Simulation summary

| formula | space group | case | functional | work function [eV] |
|---|---|---|---|---|
| Mg$_3$RhPd$_2$ | P4/mmm, #123 | (110) surface plane, Mg$_3$RhPd$_2$-terminated, with Mg$_3$RhPd$_2$ beneath | r2SCAN | 4.2 |
| V3SiC | Cmcm | (001) surface, ending in VSi over V | r2SCAN | 4.2 |
| YScAl$_4$ | F$\bar{4}$3m, #216 | (100) surface plane, terminated by 2 Al, with Y beneath | r2SCAN | 4.2 |
| YbCuPb | P6$_3$/mmc, #194 | (10$\bar{1}$0) surface plane, CuPb-terminated, with 2 Yb beneath | r2SCAN | 4.6 |
| YFeCoB$_2$ | I$\bar{4}$m2, #119 | (103) surface plane, Fe-terminated, with YB$_2$ beneath | r2SCAN | 4.0 |
| BaGdCo$_2$O$_5$ | P4/mmm, #123 | (101) surface plane, terminated by half a layer of Ba, with O beneath | r2SCAN | 2.9 |
| ThCr2Si2-type SrPd$_2$Sb$_2$ | - | (101) surface plane, Sr-terminated, with Pd beneath | r2SCAN | 2.1 |
| Ta$_3$S$_5$ | P1, #1 | (1$\bar{1}$3) surface plane, terminated by 3 S (out of 5 S), with TaS$_5$ beneath | r2SCAN | 4.5 |
| CaMg$_4$Si$_3$ | P4/mmm, #123 | (001) surface plane, terminated by half a layer of Ca, with Si beneath | r2SCAN | 3.6 |
| Y4PtGa3 | Imm2 | (101) surface, ending in Y over Ga, Y and Pt | r2SCAN | 2.9 |
| MgCu2-type BaPt$_2$ | - | (100) surface plane, terminated by half a layer of Ba, with 2 Pt beneath | r2SCAN | 2.7 |
| ordered W$_{0.75}$Mo$_{0.25}$ | Immm, #71 | (101) surface plane, Mo-terminated, with W beneath | r2SCAN | 3.9 |
| BaMn$_2$Sn$_2$ | I4/mmm, #139 | (101) surface plane, Sn-terminated, with Mn beneath | r2SCAN | 4.4 |
| A15 Mo3Al | Pm-3n | (111) surface, ending in 3 Mo over Al | r2SCAN | 4.0 |
| beta-brass (CuZn) | Pm-3m | (100) surface, ending in Cu over Zn | r2SCAN | 4.3 |
| Co$_5$Al$_3$ | Cmmm, #65 | (110) surface plane, terminated by half a layer of CoAl, with CoAl and 2 Co beneath | r2SCAN | 4.5 |